- Cu4Ge2TeSSe4 (Cm), -3% biaxial strain in the (010) plane, other dimensions held: r²SCAN energy difference ΔE with respect to the unstrained lattice 21.46 meV/atom, average in-plane stress (σxx + σyy)/2 (tensile > 0) -5.388 GPa
- ordered AgCd0.5Zn1.5GaS4 (P1), uniaxially strained by +3% along [010]: SevenNet-0 (machine-learned potential) energy difference ΔE with respect to the unstrained lattice 3.509 meV/atom, σ_uniaxial (tensile > 0) 1.734 GPa
- FeNi9Zn2 (P4/mmm), -3% biaxial strain in the (001) plane, other dimensions held: PET-OMat-S (machine-learned potential) energy difference ΔE with respect to the unstrained lattice 26.62 meV/atom, average in-plane stress (σxx + σyy)/2 (tensile > 0) -13.54 GPa
- Pd4Ag (R-3m), uniaxially strained by -1% along [11-20]: GGA-PBEsol energy difference ΔE with respect to the unstrained lattice 0.771 meV/atom, σ_uniaxial (tensile > 0) -1.797 GPa
- ordered Mg0.5Cd0.5Sn2O3 (Pm), biaxially strained by +2% in the (001) plane: MACE-MPA-0+D3(BJ) (machine-learned potential) energy difference ΔE with respect to the unstrained lattice 1.527 meV/atom, average in-plane stress (σxx + σyy)/2 (tensile > 0) 0.770 GPa
- Ca4Ag3Ge (R-3m), uniaxially strained by +0.8% along [11-20]: SevenNet-l3i5 (machine-learned potential) energy difference ΔE with respect to the unstrained lattice 0.249 meV/atom, σ_uniaxial (tensile > 0) 0.392 GPa
- ilmenite-type ZnGeO3 (R-3), +0.75% shear strain between [0001] and [1-100]: GGA-PBEsol energy difference ΔE with respect to the unstrained lattice 0.049 meV/atom, shear stress τ 0.221 GPa
- rock-salt RbF (Fm-3m), +2% uniaxial strain along [001]: vdW-DF-C09 energy difference ΔE with respect to the unstrained lattice 1.694 meV/atom, σ_uniaxial (tensile > 0) 1.280 GPa
- K4Au2PBi (Amm2), +2% [100] uniaxial strain, lateral dimensions fixed: PET-OMAD-S (machine-learned potential) energy difference ΔE with respect to the unstrained lattice 0.937 meV/atom, σ_uniaxial (tensile > 0) 0.410 GPa
- Ta5Pd2 (I4/mmm), uniaxially strained by +2.4% along [100]: PET-MAD-S 1.6 (machine-learned potential) energy difference ΔE with respect to the unstrained lattice 1.278 meV/atom, σ_uniaxial (tensile > 0) 0.971 GPa
- SiC2N4 (Pn-3m), +3% biaxial strain in the (001) plane, other dimensions held: r²SCAN energy difference ΔE with respect to the unstrained lattice 24.11 meV/atom, average in-plane stress (σxx + σyy)/2 (tensile > 0) 6.122 GPa
- TiNiSi-type MnCoGe, sheared by +1.12% between the [100] and [001] axes: CHGNet 0.3.0 (machine-learned potential) energy difference ΔE with respect to the unstrained lattice 0.120 meV/atom, shear stress τ 0.264 GPa
- tetragonal perovskite BaTiO3, sheared by +5.4% between the [100] and [001] axes: rigid-ion Morse (force field) (remark: doubtful) energy difference ΔE with respect to the unstrained lattice 15.30 meV/atom, shear stress τ 7.096 GPa
- Rb2SBr4 (I4/mmm), +1.5% shear strain between [100] and [001]: rMS-RPBEl energy difference ΔE with respect to the unstrained lattice 0.081 meV/atom, shear stress τ 0.037 GPa
- TiSi2-type RuAl2, uniaxially strained by +2.4% along [010]: GGA-PBEsol energy difference ΔE with respect to the unstrained lattice 7.052 meV/atom, σ_uniaxial (tensile > 0) 6.666 GPa
- Cu4In4Se7S (Imm2), -3.6% uniaxial strain along [010], other dimensions held: PET-OMAD-S (machine-learned potential) energy difference ΔE with respect to the unstrained lattice 9.935 meV/atom, σ_uniaxial (tensile > 0) -3.801 GPa
- Zr2TaMn3 (P4/mmm), +1.6% [001] uniaxial strain, lateral dimensions fixed: SevenNet-l3i5 (machine-learned potential) energy difference ΔE with respect to the unstrained lattice 2.382 meV/atom, σ_uniaxial (tensile > 0) 2.873 GPa
- LiAgAl2Sn2Se8 (Imm2), +0.5% uniaxial strain along [001]: PET-OMat-S (machine-learned potential) energy difference ΔE with respect to the unstrained lattice 0.056 meV/atom, σ_uniaxial (tensile > 0) 0.147 GPa
- Sr2YBiO2Te3 (Cm), +2.4% biaxial (001) strain at constant perpendicular cell length: GGA-PBEsol energy difference ΔE with respect to the unstrained lattice 7.603 meV/atom, average in-plane stress (σxx + σyy)/2 (tensile > 0) 1.820 GPa
- MoRh3Al2 (P4/mmm), -1.5% uniaxial strain along [001]: r²SCAN energy difference ΔE with respect to the unstrained lattice 2.646 meV/atom, σ_uniaxial (tensile > 0) -4.189 GPa
- SrAg3Al2 (P6/mmm), uniaxially strained by -1.5% along [0001]: MACE-MPA-0 (machine-learned potential) energy difference ΔE with respect to the unstrained lattice 1.039 meV/atom, σ_uniaxial (tensile > 0) -1.025 GPa
- In3GaSe4 (P3m1), -2.4% uniaxial strain along [11-20], other dimensions held: PET-OMat-S+D3(BJ) (machine-learned potential) energy difference ΔE with respect to the unstrained lattice 3.592 meV/atom, σ_uniaxial (tensile > 0) -1.752 GPa
- Sr2Zn3Ga4Pb (P-4m2), +1.6% [110] uniaxial strain, lateral dimensions fixed: PET-MAD-S 1.6 (machine-learned potential) energy difference ΔE with respect to the unstrained lattice 1.341 meV/atom, σ_uniaxial (tensile > 0) 1.224 GPa
- BaLuAgS3 (Cmcm), +1% biaxial (001) strain at constant perpendicular cell length: MACE-MPA-0+D3(BJ) (machine-learned potential) energy difference ΔE with respect to the unstrained lattice 1.923 meV/atom, average in-plane stress (σxx + σyy)/2 (tensile > 0) 1.309 GPa